First-principles data

ordered SrS₀.₈Se₀.₂ (C2/m) / MACE-MPA-0 (machine-learned potential) / ΔHf: -2.13 eV/atom
ordered Ni₅SiSe₀.₅S₁.₅ (Amm2) / r²SCAN+D3(BJ) / ΔHf: -0.49 eV/atom